DFT results

With DFT-r2SCAN, we obtain for La2Ir4ZnP3 (space group P-4m2) an interband ε2 at 3 eV of 15 and an interband ε2 at 5 eV of 9.2.
Calculations on MgRuGa2 (space group P21/c) with DFT-r2SCAN yield an interband ε2 at 3 eV of 14 and an interband ε2 at 5 eV of 12.